First-principles data

When K2O6PaPu in P4/mmm is calculated with r2SCAN+U, the volume per atom is 16.0 Å^3/atom.

When Eu2SiO3Cl2 in I4/m is calculated with r²SCAN, the elastic tensor component C11 is 126 GPa, the elastic tensor component C12 is 52.6 GPa, the elastic tensor component C13 is 34.6 GPa, the elastic tensor component C33 is 93.1 GPa, the elastic tensor component C44 is 15.9 GPa and the elastic tensor component C66 is 26.1 GPa.